Calculated properties

H$_{2}$V$_{2}$O$_{5}$ in C2/m, No. 12, biaxially strained by +2.4% in the (001) plane, cell otherwise fixed by PET-OMat-S (machine-learned potential) => energy difference ΔE with respect to the unstrained lattice 10.30 meV/atom, average in-plane normal stress (+ tensile, − compressive) 6.593 GPa
intermetallic Ba$_{2}$Au$_{2}$Zn in C2/m, No. 12, (001) biaxial strain, ε = +0.8% by PET-OMAD-S (machine-learned potential) => energy difference ΔE with respect to the unstrained lattice 0.633 meV/atom, average in-plane normal stress (+ tensile, − compressive) 0.430 GPa
Y$_{2}$SnC (yttrium tin carbide) in P6$_{3}$/mmc, No. 194, -1.2% axial strain in the [11-20] direction by PET-OMat-S (machine-learned potential) => energy difference ΔE with respect to the unstrained lattice 1.415 meV/atom, σ$_{uniaxial}$ (tensile > 0) -1.637 GPa
B2PAs in P3m1, +2.4% biaxial strain in the (0001) plane by PET-OMat-S (machine-learned potential) => energy difference ΔE with respect to the unstrained lattice 17.05 meV/atom, average in-plane normal stress (+ tensile, − compressive) 8.513 GPa